Simulation summary

| compound | case | method | Wiberg bond index of the Si–As bond to the leaving group | central Si atomic charge (IAO) [e] | partial charge on the leaving arsenic from intrinsic atomic orbital analysis [e] | Si-F WBO (newly formed bond) |
|---|---|---|---|---|---|---|
| third intermediate in the aqueous cleavage of the Si-As bond of SiH2(OH)-AsH2 (a cluster model of arsenic-doped silicon) by HF with H3O⁺ | 3 further explicit waters, etchant at 1 mol/L, its parts already together, associative path; at this point: adduct | ωB97M-V/SMD//B3LYP-D4 | 0.68 | 1.17 | 0.40 | 0.45 |